## gaseous AlCl3(SMe2), name: trichloro(dimethyl sulfide)aluminium
B2GP-PLYP-D3(BJ)//ωB97X-D3(BJ) results
remark: not checked against measurements
vertical ionization energy: 10.67 eV
adiabatic ionization energy (the cation is in loosely held pieces): 9.45 eV
adiabatic electron affinity (the anion is in loosely held pieces): 1.14 eV
anion vertical detachment energy (the anion is in loosely held pieces): 4.87 eV

## gaseous W(tBu)Cl5, name: (tert-butyl)pentachlorotungsten
B2GP-PLYP-D3(BJ)//ωB97X-D3(BJ) results
remark: not checked against measurements
vertical ionization energy: 9.30 eV
adiabatic ionization energy (the cation is rearranged): 6.97 eV
vertical electron affinity: 3.19 eV
adiabatic electron affinity: 3.51 eV
anion vertical detachment energy: 3.66 eV

## gaseous GeH2(CF3), name: dihydrido(trifluoromethyl)germanium
PBE0-D3(BJ)//ωB97X-D3(BJ) results
remark: not checked against measurements
vertical ionization energy: 9.34 eV
adiabatic ionization energy: 8.38 eV
vertical electron affinity: 1.60 eV
adiabatic electron affinity: 2.34 eV
anion vertical detachment energy: 2.98 eV

## gaseous InCl2(SMe), name: dichloro(methanethiolato)indium
r2SCAN-D4//ωB97X-D3(BJ) results
remark: not checked against measurements
vertical ionization energy: 9.50 eV
adiabatic ionization energy: 9.07 eV
vertical electron affinity: 0.73 eV
adiabatic electron affinity: 2.07 eV
anion vertical detachment energy: 3.13 eV

## gaseous Si(SiMe3)F2, name: difluoro(trimethylsilyl)silicon
B2GP-PLYP-D3(BJ)//ωB97X-D3(BJ) results
remark: not checked against measurements
vertical ionization energy: 7.72 eV
vertical electron affinity: 0.83 eV
adiabatic electron affinity: 1.46 eV
anion vertical detachment energy: 1.98 eV

## gaseous ZnCl(OPh), name: chloro(phenoxo)zinc
r2SCAN-D4//ωB97X-D3(BJ) results
remark: not checked against measurements
vertical ionization energy: 8.14 eV
adiabatic ionization energy: 7.92 eV
vertical electron affinity: 0.29 eV
adiabatic electron affinity: 1.30 eV
anion vertical detachment energy: 2.77 eV

## gaseous N2H, name: diazenyl radical
ωB97M-V//ωB97X-D3(BJ) results
remark: not checked against measurements; the neutral has a lower form
vertical ionization energy: 9.37 eV
adiabatic electron affinity (the anion is in loosely held pieces): 1.10 eV

## gaseous IrBr2, name: iridium dibromide
PBE0-D3(BJ)//ωB97X-D3(BJ) results
remark: not checked against measurements
vertical ionization energy: 9.44 eV
vertical electron affinity: 2.95 eV
adiabatic electron affinity: 3.03 eV
anion vertical detachment energy: 3.16 eV

## gaseous Ti(SH)4, name: tetrakis(sulfanyl)titanium
ωB97M-V//ωB97X-D3(BJ) results
remark: not checked against measurements
vertical ionization energy: 9.84 eV
adiabatic ionization energy: 9.10 eV
vertical electron affinity: 2.12 eV

## gaseous MoCl(OMe), name: chloro(methoxo)molybdenum
B2GP-PLYP-D3(BJ)//ωB97X-D3(BJ) results
remark: not checked against measurements
vertical ionization energy: 7.82 eV
adiabatic ionization energy: 7.28 eV
adiabatic electron affinity: 1.39 eV
anion vertical detachment energy: 1.94 eV

## gaseous SeO2F2, name: difluorodioxoselenium
PBE0-D3(BJ)//ωB97X-D3(BJ) results
remark: not checked against measurements
vertical ionization energy: 12.99 eV
adiabatic ionization energy: 12.52 eV
vertical electron affinity: 0.89 eV
anion vertical detachment energy: 4.92 eV

## gaseous Cu(NH3), name: amminecopper
PBE0-D3(BJ)//ωB97X-D3(BJ) results
remark: not checked against measurements
vertical ionization energy: 5.95 eV
adiabatic ionization energy: 5.86 eV
vertical electron affinity: 0.31 eV

## gaseous Ir(Me-amd)(cod), name: (1,5-cyclooctadiene)(N,N'-dimethylacetamidinato)iridium
PBE0-D3(BJ)//ωB97X-D3(BJ) results
remark: not checked against measurements
vertical ionization energy: 6.54 eV
adiabatic ionization energy: 6.29 eV

## gaseous Ta(NtBu)(NEtMe), name: (tert-butylimido)(ethylmethylamido)tantalum
B2GP-PLYP-D3(BJ)//ωB97X-D3(BJ) results
remark: not checked against measurements
vertical ionization energy: 5.97 eV
adiabatic ionization energy (the cation is rearranged): 5.70 eV
vertical electron affinity: 0.25 eV
adiabatic electron affinity: 0.50 eV
anion vertical detachment energy: 1.05 eV

## gaseous P(tBu)Cl2, name: (tert-butyl)dichlorophosphine
PBE0-D3(BJ)//ωB97X-D3(BJ) results
vertical ionization energy: 9.06 eV

## gaseous WCl(NH2), name: amidochlorotungsten
CCSD(T)//ωB97X-D3(BJ) results
remark: not checked against measurements; a ground state's spin is unsure
vertical ionization energy: 7.83 eV
adiabatic ionization energy: 7.32 eV
vertical electron affinity: 1.17 eV
adiabatic electron affinity: 1.35 eV